Calculated properties

an As dangling bond (backed by one As, one Ga and one In) near the interface of Al2O3 on As-terminated In0.5Ga0.5As(001), 1.4 Å into the In0.5Ga0.5As from interface 2, the lower As-terminated (001) face of In0.5Ga0.5As against Al2O3, total charge 0, reaction: As-H + H′2 → As-H′ + HH′
functional: r2SCAN+rVV10 + transition-state theory with a kT/h prefactor
remark: one path at one site in one model; an end point may not be fully relaxed; more than one step, with one saddle converged; not checked against measurements
zero-point-corrected log10 of the reverse reaction rate in s⁻¹ at 125 °C: 4.5
zero-point-corrected log10 of the reverse reaction rate in s⁻¹ at 400 °C: 8.2

regular Al–O bond near the a-Al$_{2}$O$_{3}$/SnO(001) interface, 0.4 Å into the amorphous Al2O3 from interface 1, total charge 0, reaction: Al-O + HF → Al-F + H-O
functional: HISS + transition-state theory with a kT/h prefactor
remark: one path at one site in one model; the bonds that change differ from those named; an end point may not be fully relaxed; may include a change elsewhere in the stack; more than one step, with one saddle converged; HSE06 and r2SCAN have different tops; not checked against measurements
zero-point-corrected log10 of the reverse reaction rate in s⁻¹ at 125 °C: 0.2
zero-point-corrected log10 of the reverse reaction rate in s⁻¹ at 400 °C: 5.7

O vacancy near the interface of SiO$_{2}$ on both polar faces of 4H-SiC, 5.2 Å into the amorphous SiO2 from interface 1, the Si face, (0001), of 4H-SiC against SiO2, total charge +1, reaction: Si-H-Si → Si-Si + H on a nearby anion
functional: r2SCAN + transition-state theory with a kT/h prefactor
remark: one path at one site in one model; the products have a lower arrangement; not checked against measurements
zero-point-corrected log10 of the reverse reaction rate in s⁻¹ at 125 °C: -2.7
zero-point-corrected log10 of the reverse reaction rate in s⁻¹ at 400 °C: 3.9

V_O near the Al$_{2}$O$_{3}$/InAs(001) interface (In-terminated InAs), 0.4 Å into the amorphous Al2O3 from interface 1, the upper cation-terminated (001) face of InAs against Al2O3, total charge 0, reaction: the O vacancy + H2 → 2 H on its cations
functional: HISS + transition-state theory with a kT/h prefactor
remark: one path at one site in one model; the H2 is bound to the site; an end point may not be fully relaxed; may include a change elsewhere in the stack; not checked against measurements
zero-point-corrected log10 of the reverse reaction rate in s⁻¹ at 125 °C: -1.5
zero-point-corrected log10 of the reverse reaction rate in s⁻¹ at 400 °C: 4.6

near-interface Si dangling bond backed by three Si, HfO$_{2}$ on Si(001), 0.6 Å into the Si from interface 1, the upper (001) face of Si against HfO2, total charge -1, reaction: Si-H + H in a bond of the channel → bare Si + H2
functional: r2SCAN + transition-state theory with a kT/h prefactor
remark: one path at one site in one model; the products have a lower arrangement; the same calculation in HSE06 missed its lab check
zero-point-corrected log10 of the reverse reaction rate in s⁻¹ at 125 °C: 5.5
zero-point-corrected log10 of the reverse reaction rate in s⁻¹ at 400 °C: 8.8

a Si dangling bond (backed by two Si and one O) near the interface of Al2O3 on Si(001), 0.6 Å into the Si from interface 1, the upper (001) face of Si against Al2O3, total charge 0, reaction: among the atoms of Si-H + HCl, a step that breaks Si-H and O-H and forms Si-Cl, Al-O and H-H
functional: r2SCAN + transition-state theory with a kT/h prefactor
remark: one path at one site in one model; a more direct path may be much lower; the products have a lower arrangement; not checked against measurements
zero-point-corrected log10 of the reverse reaction rate in s⁻¹ at 125 °C: 5.0
zero-point-corrected log10 of the reverse reaction rate in s⁻¹ at 400 °C: 8.5

a Ge dangling bond (backed by two Si and one Ge) near the interface of SiO2 on relaxed Si0.25Ge0.75(001), 0.9 Å into the Si0.25Ge0.75 from interface 1, total charge 0, reaction: Ge• + HF → Ge-F + H
functional: r2SCAN+rVV10 + transition-state theory with a kT/h prefactor
remark: one path at one site in one model; the released atom ends up bonded, not free; an end point may not be fully relaxed; the products have a lower arrangement; not checked against measurements
zero-point-corrected log10 of the reverse reaction rate in s⁻¹ at 125 °C: 2.5
zero-point-corrected log10 of the reverse reaction rate in s⁻¹ at 400 °C: 7.0

near-interface Si dangling bond with one Si–Si and two Si–O back bonds in a stack of SiO$_{2}$ on Si$_{0.75}$Ge$_{0.25}$(110) coherently strained to Si, 1.4 Å into the amorphous SiO2 from interface 1, total charge 0, reaction: Si• + NH3 → Si-NH2 + H
functional: r2SCAN + transition-state theory with a kT/h prefactor
remark: one path at one site in one model; the bonds that change differ from those named; the released atom ends up bonded, not free; only one step of a longer route, starting from an intermediate; not checked against measurements
zero-point-corrected log10 of the reverse reaction rate in s⁻¹ at 125 °C: 6.1
zero-point-corrected log10 of the reverse reaction rate in s⁻¹ at 400 °C: 9.1

an O vacancy near the interface of HfO2/SiO2 on Si(110), 0.5 Å into the amorphous SiO2 from interface 1, the upper (110) face of Si against SiO2, total charge +1, reaction: among the atoms of Si-H-Si, a step that breaks Si-H and forms Si-Si and O-H
functional: HISS + transition-state theory with a kT/h prefactor
remark: one path at one site in one model; a more direct path may be much lower; more than one step, with one saddle converged; the products have a lower arrangement; not checked against measurements
zero-point-corrected log10 of the reverse reaction rate in s⁻¹ at 125 °C: -3.0
zero-point-corrected log10 of the reverse reaction rate in s⁻¹ at 400 °C: 3.7

regular Hf-O bond near the interface of an orthorhombic Hf$_{0.5}$Zr$_{0.5}$O$_{2}$(100) film on amorphous SiO$_{2}$, 0.2 Å into the orthorhombic Hf0.5Zr0.5O2 from interface 1, total charge 0, reaction: among the atoms of Hf-O + HF, a step that breaks Zr-O, Hf-O, Hf-O, Hf-O, Si-O and F-H and forms Zr-O, Hf-O, Hf-O, Si-F and O-H
functional: r2SCAN + transition-state theory with a kT/h prefactor
remark: one path at one site in one model; a more direct path may be much lower; an end point may not be fully relaxed; the path dips below its end; not checked against measurements
zero-point-corrected log10 of the reverse reaction rate in s⁻¹ at 125 °C: -5.5
zero-point-corrected log10 of the reverse reaction rate in s⁻¹ at 400 °C: 2.2

unsaturated bond on a Si atom bonded to three other Si atoms, close to the interface of SiO$_{2}$ on Si(001), model 3, 0.8 Å into the Si from interface 2, total charge 0, reaction: Si• + HF → Si-F + H
functional: LC-ωPBE + transition-state theory with a kT/h prefactor
remark: one path at one site in one model; the released atom ends up bonded, not free; the products have a lower arrangement; not checked against measurements
zero-point-corrected log10 of the reverse reaction rate in s⁻¹ at 125 °C: -5.4
zero-point-corrected log10 of the reverse reaction rate in s⁻¹ at 400 °C: 2.3

near-interfacial V_O in an amorphous La$_{2}$O$_{3}$/SiO$_{2}$ bilayer, both layers amorphous, 1.2 Å into the amorphous SiO2 from interface 1, total charge +1, reaction: Si-H-Si → Si-Si + H on a nearby anion
functional: HISS + transition-state theory with a kT/h prefactor
remark: one path at one site in one model; the products have a lower arrangement; not checked against measurements
zero-point-corrected log10 of the reverse reaction rate in s⁻¹ at 125 °C: -11.0
zero-point-corrected log10 of the reverse reaction rate in s⁻¹ at 400 °C: -1.0

N vacancy near the interface of Al$_{0.25}$Ga$_{0.75}$N strained in-plane to the GaN(0001) lattice, 1.0 Å into the Al0.25Ga0.75N from interface 1, the Ga face, (0001), of GaN against Al0.25Ga0.75N, total charge +1, reaction: the N vacancy + H2 → 2 H on its cations
functional: r2SCAN + transition-state theory with a kT/h prefactor
remark: one path at one site in one model; not checked against measurements
zero-point-corrected log10 of the reverse reaction rate in s⁻¹ at 125 °C: -11.3
zero-point-corrected log10 of the reverse reaction rate in s⁻¹ at 400 °C: -1.2

a Si dangling bond (backed by one Ge, one O and one Si) near the interface of HfO2/SiO2 on Si0.5Ge0.5(001) strained to Si, 0.4 Å into the Si0.5Ge0.5 from interface 4, the lower (001) face of Si0.5Ge0.5 against SiO2, total charge 0, reaction: Si-H + H2O → Si-OH + H2
functional: HSE06 + transition-state theory with a kT/h prefactor
remark: one path at one site in one model; the products have a lower arrangement; not checked against measurements
zero-point-corrected log10 of the reverse reaction rate in s⁻¹ at 125 °C: -4.6
zero-point-corrected log10 of the reverse reaction rate in s⁻¹ at 400 °C: 2.8

near-interface Si dangling bond (back bonds: 2 N, 1 O) in Si$_{4}$O$_{5}$N$_{2}$ on Si(001), 1.9 Å into the amorphous Si4O5N2 from interface 1, total charge 0, reaction: Si-H + H2S → Si-SH + H2
functional: RPBE + transition-state theory with a kT/h prefactor
remark: one path at one site in one model; an end point may not be fully relaxed; the products have a lower arrangement; not checked against measurements
zero-point-corrected log10 of the reverse reaction rate in s⁻¹ at 125 °C: -11.5
zero-point-corrected log10 of the reverse reaction rate in s⁻¹ at 400 °C: -1.3

N vacancy near the interface of SiO$_{2}$ on the polar faces of GaN, 0.7 Å into the GaN from interface 2, the N face, (000-1), of GaN against SiO2, total charge +1, reaction: among the atoms of the N vacancy + H2, a step that breaks Ga-H and Si-H and forms Ga-H and Si-H
functional: r2SCAN + transition-state theory with a kT/h prefactor
remark: one path at one site in one model; a more direct path may be much lower; the products have a lower arrangement; not checked against measurements
zero-point-corrected log10 of the reverse reaction rate in s⁻¹ at 125 °C: 7.3
zero-point-corrected log10 of the reverse reaction rate in s⁻¹ at 400 °C: 9.8